Within ωB97X-D3(BJ), the TaI5·(CH3)2NNH2 adduct preceding gas-phase protolysis to Ta(CH3N(CH3)NH)I4 and HI (singlet spin state) is found to have a Ta-I distance (bond that the reaction breaks) of 2.68 Å, a Ta-I Mayer bond order (bond that the reaction breaks) of 1.18, a H-N distance (bond that the reaction breaks) of 1.02 Å, a H-N Mayer bond order (bond that the reaction breaks) of 0.95, a Ta-N distance (bond that the reaction forms) of 2.37 Å and a Ta-N Mayer bond order (bond that the reaction forms) of 0.41.
Within LAK on r²SCAN geometries, ZnTe (F-43m) with Br on 3.12% of the Te sites (5.6×10²⁰ cm⁻³) (periodic array of neutral dopants, at the undoped r2SCAN+rVV10 lattice, no spin-orbit coupling) (remark: not checked against measurements) is found to have a shift of the valence band edge on doping (aligned at the host's cores) of -0.067 eV, a spectral weight kept by the valence band edge of 97 %, a share of the valence band edge on Br of 0.6 %, a shift of the conduction band edge on doping (aligned at the host's cores) of -0.245 eV, a spectral weight kept by the conduction band edge of 64 % and a share of the conduction band edge on Br of 3.7 %.
A complex of a sulfur-on-arsenic substitution and a hydrogen interstitial in gallium arsenide (M$_{tot}$ = 0 μ_B at q = +2, M$_{tot}$ = 1 μ_B at q = +1, metastable state at q = +2) was studied in DD-r²SCAN (remark: one charge is never the lowest (negative U); the pair isn't bound at some charges; such values missed their lab check), where its relaxation energy (charge +2, from the geometry of charge +1) equals 0.78 eV, its Huang Rhys factor (charge +2, from the geometry of charge +1) equals 26, its effective phonon energy (charge +2, along the +2/+1 configuration coordinate) equals 29 meV, its relaxation energy (charge +1, from the geometry of charge +2) equals 0.59 eV, its Huang Rhys factor (charge +1, from the geometry of charge +2) equals 23 and its effective phonon energy (charge +1, along the +2/+1 configuration coordinate) equals 25 meV.
Within LAK on r²SCAN geometries, an O atom (bonded to 2 Ga and 1 Zn; 2.80 Å from the defect) at an O vacancy (charge +2; the missing O was bonded to 3 Ga and 1 Zn; nearest metals Ga at 2.4 Å, Ga at 2.4 Å, Ga at 2.5 Å, Zn at 2.7 Å and Zn at 3.0 Å) in a-Ga-Zn-O (cation ratio Ga:Zn = 2:1) (remark: such values missed their lab check; a learned potential made the glass; includes a lasting rearrangement of the glass) is found to have a quadrupole coupling C_Q of ¹⁷O of 6.61 MHz.
Within RPBE//rev-vdW-DF2, Ir(CH$_2$CHCH$_2$)$_3$ on CO-precovered Ir(111) (5.6 CO/nm²) (in-plane cell area 1.61 nm²) (remark: the same calculation in rev-vdW-DF2 missed its lab check on clean surfaces) is found to have an adsorption energy (negative if bound) of 0.56 eV.
Within G0W0@ωB97X-D3(BJ)//ωB97X-D3(BJ), gaseous ReO2F2 (name: difluorodioxorhenium) (remark: not checked against measurements) is found to have a binding energy of occupied level 1 (counted from the highest, with levels of like energy grouped) of 10.1 eV, a binding energy of occupied level 2 (counted from the highest, with levels of like energy grouped) of 13.2 eV, a binding energy of occupied level 3 (counted from the highest, with levels of like energy grouped) of 14.0 eV, a binding energy of occupied level 4 (counted from the highest, with levels of like energy grouped) of 14.6 eV, a binding energy of occupied level 5 (counted from the highest, with levels of like energy grouped) of 14.7 eV and a binding energy of occupied level 6 (counted from the highest, with levels of like energy grouped) of 15.1 eV.
Within r²SCAN with a full core hole, an O atom (neighbours Zn at 1.96 Å (which has 4 O), Zn at 2.00 Å (4 O), Zn at 2.12 Å (5 O), In at 2.23 Å (6 O)) in a-In-Zn-O (cation ratio In:Zn = 1:2) (quenched structure 4, no defects, broadening of 1 eV, energy axis shifted so the ZnO peak matches experiment) (remark: not checked against measurements; a learned potential made the glass) is found to have a peak cross-section of the O K-edge absorption (1st of 2 peaks) of 1.22 Mb and a peak cross-section of the O K-edge absorption (2nd of 2 peaks) of 0.77 Mb.
an isolated Zn adatom on Au(100) was studied in DFT (PBEsol) (remark: the same calculation in r2SCAN+rVV10 missed its lab check on barriers), where its hopping diffusion barrier in the easiest direction equals 0.674 eV and its barrier for exchange with a surface atom equals 0.332 eV.
GaN:Hg (P6₃mc) with [Hg] = 6.1×10²⁰ cm⁻³ (1.39% of Ga sites) (periodic neutral impurities, r2SCAN lattice of the undoped host, spin-orbit coupling neglected) was studied in r2SCAN meta-GGA (remark: not checked against measurements; its carriers are neither clearly free nor bound; the valence band edge is ill-defined), where its computed mean energy of the minority-spin impurity band in the gap (above the valence band edge) equals 0.14 eV, its computed bottom of the minority-spin impurity band in the gap (above the valence band edge) equals 0.06 eV, its computed top of the minority-spin impurity band in the gap (above the valence band edge) equals 0.23 eV, its filling of the minority-spin impurity band in the gap equals 51 %, its share on Hg of the minority-spin impurity band in the gap equals 13 % and its share on Hg's neighbors of the minority-spin impurity band in the gap equals 38 %.
INT2 of the aqueous acid hydrolysis of the Si–O bond in the Si(OSiH$_3$)(OH)$_2$–OSiH$_3$ cluster (SiO$_2$ model) with H$_3$O⁺ (6 further explicit waters, etchant at 1 mol/L, associative path; at this point: adduct) was studied in B3LYP-D4/C-PCM, where its Si-O distance (bond to the leaving group) equals 1.868 Å.
Within r2SCAN meta-GGA, an In atom (neighbours O at 2.07, 2.11, 2.17 and 2.22 Å; H at 1.88 Å; nearest metal Zn at 3.01 Å; 1.88 Å from the defect) at interstitial H (charge -1; as H on metal; nearest metals In at 1.9 Å, Zn at 2.0 Å, In at 2.2 Å, In at 3.0 Å and In at 3.4 Å) in a-In-Zn-O (cation ratio In:Zn = 1:1) (remark: not checked against measurements; a learned potential made the glass; usually not the lowest form at this charge; includes a lasting rearrangement of the glass; without the cell's charged background, about 0.2 eV higher per unit of positive charge; with the core hole its sign may differ) is found to have an initial-state In 1s binding-energy shift (relative to its element's mean in the defect-free film) of 0.10 eV and an initial-state In 1s binding-energy shift (relative to the same atom without the defect) of 0.27 eV.
Al on Zr's site next to Ti on Hf's site in HfZrO4 (Pc) (polar orthorhombic phase, Hf and Zr in alternate (001) planes, charge -1, atom: O with 1 Ti at 1.89 Å, 1 Zr at 2.06 Å and 1 Hf at 2.17 Å, 1.9 Å from the defect) was studied in r²SCAN ΔSCF (remark: such values missed their lab check), where its core-level O 1s binding-energy shift (relative to the same site in the perfect crystal) equals -0.72 eV, its core-level O 1s binding-energy shift (relative to the mean over O's sites in the perfect crystal) equals -0.51 eV, its initial-state part of the O 1s shift (relative to the same site in the perfect crystal) equals -0.49 eV and its final-state (screening) part of the O 1s shift (relative to the same site in the perfect crystal) equals -0.23 eV.
The band of the scissor of CH2 bonded to C and three Mo (one mode per cell) at the reacting site after the step ZnEt2 → ZnEt* + Et* on clean (110) surface of molybdenum (in-plane cell area of 1.1 nm²) was studied in DFT (PBEsol) (remark: not checked against measurements; the product may have lower forms), where its infrared intensity (per cell, field normal to the surface) equals 1.6 km/mol.
Within HSE06 hybrid DFT, a complex of the gallium vacancy and a fluorine interstitial in gallium nitride (M$_{tot}$ = 1 μ_B at q = -1, M$_{tot}$ = 0 μ_B at q = -2) (remark: such values missed their lab check) is found to have a relaxation energy (charge -1, from the geometry of charge -2) of 0.57 eV, a Huang Rhys factor (charge -1, from the geometry of charge -2) of 15, an effective phonon energy (charge -1, along the -1/-2 configuration coordinate) of 32 meV, a relaxation energy (charge -2, from the geometry of charge -1) of 0.67 eV, a Huang Rhys factor (charge -2, from the geometry of charge -1) of 17 and an effective phonon energy (charge -2, along the -1/-2 configuration coordinate) of 34 meV.
gaseous AlMe2(SMe) (name: (methanethiolato)dimethylaluminium) was studied in binary-encounter-Bethe (BEB) theory on Hartree-Fock orbitals with an ωB97M-V threshold (remark: this method missed its lab check), where its peak total electron-impact ionization cross section equals 15.7 Å².
Within ωB97M-V/C-PCM//B3LYP-D4, the H$_3$PO$_4$-promoted aqueous hydrolysis of the Si-Si bond of SiH$_2$F-SiH$_3$ (Si cluster model) (3 additional explicit water molecules, 1 M etchant, associative pathway, not the lowest path found) (remark: this method missed its lab check) is found to have a Gibbs energy barrier at 25 °C (largest rise from the reactants or any minimum reached first) of 113.9 kJ/mol.